DFT results

Sm-doped, O-deficient tetragonal ZrO2 (P42/nmc) with Sm on 6.25% of cation sites and compensating vacancies on 1.56% of O sites, fully relaxed, single Zr30Sm2O63 SQS / r2SCAN+rVV10 / mean Bader net atomic charge on samarium 2.22 e / mean Bader net atomic charge on zirconium 2.69 e / mean Bader net atomic charge on oxygen -1.35 e